c-BN:S (F-43m) with S_N on 1.56% of N sites, 1.3×10²¹ cm⁻³, periodic array of neutral dopants, at the undoped r2SCAN lattice, no spin-orbit coupling
functional: r2SCAN meta-GGA
remark: not checked against measurements
Fermi level above the conduction band edge (undoped host with as many electrons in rigid bands): 0.480 eV
density of states at the Fermi level (undoped host with as many electrons in rigid bands): 4.4e+21 per eV per cm³

ZnSe (F-43m) with Br on 1.56% of the Se sites (3.4×10²⁰ cm⁻³), periodic array of neutral dopants, at the undoped r2SCAN lattice, no spin-orbit coupling
functional: r2SCAN meta-GGA
remark: not checked against measurements
Fermi level above the conduction band edge (undoped host with as many electrons in jellium): 0.878 eV

F-substituted rutile GeO2 (P42/mnm) ([F] = 2.2×10²¹ cm⁻³, 3.12% of O sites), periodic array of neutral dopants, at the undoped r2SCAN lattice, no spin-orbit coupling
functional: HSE06 on r2SCAN geometries
remark: not checked against measurements
Fermi level above the conduction band edge (undoped host with as many electrons in rigid bands): 1.595 eV
density of states at the Fermi level (undoped host with as many electrons in rigid bands): 2.9e+21 per eV per cm³

germanium-doped Ga2O3 in the α (R-3c) phase (Ge on 6.25% of Ga sites, 2.6×10²¹ Ge atoms per cm³), periodic array of neutral dopants, at the undoped r2SCAN lattice, no spin-orbit coupling
functional: TASK on r2SCAN geometries
remark: not checked against measurements
Fermi level above the conduction band edge (undoped host with as many electrons in rigid bands): 1.726 eV
density of states at the Fermi level (undoped host with as many electrons in rigid bands): 3.1e+21 per eV per cm³

Sb-substituted rutile GeO2 (P42/mnm) ([Sb] = 1.5×10²¹ cm⁻³, 4.17% of Ge sites), periodic array of neutral dopants, at the undoped r2SCAN lattice, no spin-orbit coupling
functional: r2SCAN meta-GGA
remark: not checked against measurements; the Fermi level is uncertain
Fermi level above the conduction band edge: 1.269 eV

cubic BN (F-43m) with Sn on 1.56% of the B sites (1.3×10²¹ cm⁻³), periodic array of neutral dopants, at the undoped r2SCAN lattice, no spin-orbit coupling
functional: r2SCAN meta-GGA
remark: not checked against measurements
Fermi level above the conduction band edge: 0.454 eV

R3m InGaZnO4 with 11.1% of the Zn atoms replaced by Lu (1.4×10²¹ cm⁻³), crystal with Ga and Zn in separate layers, periodic array of neutral dopants, at the undoped r2SCAN lattice, no spin-orbit coupling
functional: TASK on r2SCAN geometries
remark: not checked against measurements
Fermi level above the conduction band edge (undoped host with as many electrons in jellium): 1.262 eV

GaP (F-43m) with S on 6.25% of the P sites (1.5×10²¹ cm⁻³), periodic array of neutral dopants, at the undoped r2SCAN lattice, no spin-orbit coupling
functional: HSE06 on r2SCAN geometries
remark: not checked against measurements
Fermi level above the conduction band edge (undoped host with as many electrons in rigid bands): 0.336 eV
density of states at the Fermi level (undoped host with as many electrons in rigid bands): 8.9e+21 per eV per cm³

Te-substituted AlSb (F-43m, Sb-site dopant fraction 6.25%, dopant concentration 1.1×10²¹ cm⁻³), periodic array of neutral dopants, at the undoped r2SCAN+rVV10 lattice, no spin-orbit coupling
functional: TASK on r2SCAN geometries
remark: not checked against measurements; the sampled k-points may miss some valleys
Fermi level above the conduction band edge (undoped host with as many electrons in jellium): 0.312 eV

In2O3 (Ia-3) doped on In sites at an atomic ratio Se/(Se + In) = 6.25% (1.9×10²¹ cm⁻³), periodic array of neutral dopants, site beside 6 O, at the undoped r2SCAN lattice, site symmetry 1, no spin-orbit coupling
functional: TASK on r2SCAN geometries
remark: not checked against measurements; another form is close in energy, and other methods may prefer it
Fermi level above the conduction band edge (undoped host with as many electrons in rigid bands): 1.593 eV
density of states at the Fermi level (undoped host with as many electrons in rigid bands): 2.4e+21 per eV per cm³

GaP (F-43m) with Se on 6.25% of the P sites (1.5×10²¹ cm⁻³), periodic array of neutral dopants, at the undoped r2SCAN lattice, no spin-orbit coupling
functional: LAK on r2SCAN geometries
remark: not checked against measurements
Fermi level above the conduction band edge (undoped host with as many electrons in rigid bands): 0.308 eV
density of states at the Fermi level (undoped host with as many electrons in rigid bands): 9.9e+21 per eV per cm³

Zn2SnO4 (P4122) doped with Zr on 3.12% of the Zn sites (7.7×10²⁰ cm⁻³), periodic array of neutral dopants, site beside 6 O, at the undoped r2SCAN lattice, site symmetry 2, no spin-orbit coupling
functional: LAK on r2SCAN geometries
remark: not checked against measurements; another form is close in energy, and other methods may prefer it
Fermi level above the conduction band edge (undoped host with as many electrons in rigid bands): 1.361 eV
density of states at the Fermi level (undoped host with as many electrons in rigid bands): 2.2e+21 per eV per cm³

MgZnO2, Pmc2₁ phase, with 6.25% of O replaced by Cl (2.6 × 10^21 cm^-3), ordered alloy, periodic array of neutral dopants, site beside 2 Mg and 2 Zn, at the undoped r2SCAN lattice, site symmetry m, no spin-orbit coupling
functional: HSE06 on r2SCAN geometries
remark: not checked against measurements; another form is close in energy, and other methods may prefer it
Fermi level above the conduction band edge (undoped host with as many electrons in rigid bands): 1.589 eV
density of states at the Fermi level (undoped host with as many electrons in rigid bands): 3.3e+21 per eV per cm³

Si3Ge (P-4m2) with a substitutional Te concentration of 3.8×10²⁰/cm³ (3.12% of Ge lattice sites), ordered alloy, periodic array of neutral dopants, at the undoped r2SCAN lattice, no spin-orbit coupling
functional: r2SCAN meta-GGA
remark: not checked against measurements; the sampled k-points may miss some valleys
Fermi level above the conduction band edge: 0.488 eV

CdS:Br (wurtzite, P63mc) with Br_S on 6.25% of the S sublattice, 1.2×10²¹ cm⁻³, periodic array of neutral dopants, at the undoped r2SCAN+rVV10 lattice, no spin-orbit coupling
functional: r2SCAN meta-GGA
remark: not checked against measurements
Fermi level above the conduction band edge (undoped host with as many electrons in jellium): 1.357 eV

MgZnO2 (Pmc21) with Hf on 3.12% of the Mg sites (6.6×10²⁰ cm⁻³), ordered alloy, periodic array of neutral dopants, at the undoped r2SCAN lattice, no spin-orbit coupling
functional: TASK on r2SCAN geometries
remark: not checked against measurements
Fermi level above the conduction band edge (undoped host with as many electrons in jellium): 1.033 eV

Si-substituted BAs (F-43m, B-site dopant fraction 3.12%, dopant concentration 1.1×10²¹ cm⁻³), periodic array of neutral dopants, at the undoped r2SCAN lattice, no spin-orbit coupling
functional: HSE06 on r2SCAN geometries
remark: not checked against measurements
Fermi level above the conduction band edge (undoped host with as many electrons in jellium): 0.308 eV

cubic ZnS (F-43m) with Br on 1.56% of the S sites (4.0×10²⁰ cm⁻³), periodic array of neutral dopants, at the undoped r2SCAN lattice, no spin-orbit coupling
functional: LAK on r2SCAN geometries
remark: not checked against measurements
Fermi level above the conduction band edge: 0.672 eV

Sb-doped anatase TiO2 (I41/amd) with 3.12% of the Ti sites substituted (9.1×10²⁰ cm⁻³), periodic array of neutral dopants, at the undoped r2SCAN lattice, no spin-orbit coupling
functional: r2SCAN meta-GGA
remark: not checked against measurements
Fermi level above the conduction band edge (undoped host with as many electrons in rigid bands): 0.317 eV
density of states at the Fermi level (undoped host with as many electrons in rigid bands): 5.3e+21 per eV per cm³

Zn2SnO4 (P4122), with 3.12% of O replaced by Cl (1.5 × 10^21 cm^-3), periodic array of neutral dopants, site beside 3 Zn and 1 Sn, at the undoped r2SCAN lattice, site symmetry 1, no spin-orbit coupling
functional: TASK on r2SCAN geometries
remark: not checked against measurements
Fermi level above the conduction band edge: 1.270 eV

CdSe:Br (wurtzite, P63mc) with Br_Se on 6.25% of the Se sublattice, 1.1×10²¹ cm⁻³, periodic array of neutral dopants, at the undoped r2SCAN+rVV10 lattice, no spin-orbit coupling
functional: LAK on r2SCAN geometries
remark: not checked against measurements
Fermi level above the conduction band edge: 1.374 eV

GaN (space group P63mc) doped with 1.2×10²¹ cm⁻³ Zr (2.78% of the Ga sublattice), periodic array of neutral dopants, at the undoped r2SCAN lattice, no spin-orbit coupling
functional: LAK on r2SCAN geometries
remark: not checked against measurements
Fermi level above the conduction band edge: 1.255 eV

R3m InGaZnO4 with 11.1% of the Zn atoms replaced by B (1.4×10²¹ cm⁻³), crystal with Ga and Zn in separate layers, periodic array of neutral dopants, at the undoped r2SCAN lattice, site symmetry m, no spin-orbit coupling
functional: LAK on r2SCAN geometries
remark: not checked against measurements; another form is close in energy, and other methods may prefer it
Fermi level above the conduction band edge (undoped host with as many electrons in rigid bands): 1.309 eV
density of states at the Fermi level (undoped host with as many electrons in rigid bands): 2.1e+21 per eV per cm³

silicon-doped InSb (F-43m) with a dopant concentration of 4.5×10²⁰ atoms/cm³ (3.12% of the indium replaced), periodic array of neutral dopants, at the undoped r2SCAN+rVV10 lattice, no spin-orbit coupling
functional: TASK on r2SCAN geometries
remark: not checked against measurements; the Fermi level is uncertain; the sampled k-points may miss some valleys
Fermi level above the conduction band edge: 1.039 eV